DFT results

Compound & Space group & Case & Theory & Result \\
\hline
GaO$_{4}$V & Cmcm, No. 63 & Si$_\text{V}$, in the growth that favours it most & r2SCAN with HSE06 band edges & defect formation energy at the valence band maximum (q = 0) 2.17 eV; defect formation energy at the valence band maximum (q = -1) 3.93 eV \\
Ca$_{2}$Ga$_{3}$Ir$_{4}$Mn & P$\bar{4}$m2, No. 115 & - & r2SCAN & modulus of the manganese nuclear quadrupole coupling e²Qq/h 3.02 MHz; highest zero-field quadrupole resonance frequency of the Mn nuclei 0.905 MHz \\
AuHgRbSe$_{2}$ & P2/c, No. 13 & - & r2SCAN+rVV10 & V$_{zz}$(Hg) 15.8 ×10²¹ V/m²; electric field gradient asymmetry η at the mercury nucleus 0.82 \\
GaSe/Bi$_{2}$Te$_{3}$ bilayer & - & - & r2SCAN+rVV10 & interface dipole energy -0.038 eV \\
AuI$_{4}$NaO$_{12}$ & P1, No. 1 & F$_\text{O}$, site 1a at 0.85 0.34 0.55, in equilibrium with the phases into which the crystal would decompose & r2SCAN with HSE06 band edges & defect formation energy E^f for a mid-gap Fermi level 0.37 eV \\
O$_{3}$PdRh & Cmmm, No. 65 & - & r2SCAN & Θ$_{CW}$ 154 K; magnon bandwidth W 158 meV; maximum magnon propagation speed 15 km/s; magnon velocity (minimum) 11 km/s \\
CrSi/6H-SiC(0001) contact & - & - & r2SCAN & interface energy E$_{int}$ 1.99 J/m^2 \\
Mn$_{3}$Ni$_{2}$Y & Amm2, No. 38 & - & r2SCAN & energy above the hull (EAH) 11 meV/atom; cohesive energy E$_{c}$ 4.09 eV/atom; DOS(E$_{F}$) 0.62 per eV per atom; Sommerfeld constant without mass enhancement 8.76 mJ/(mol K²); crystallographic density D$_{x}$ 6.56 g/cm³ \\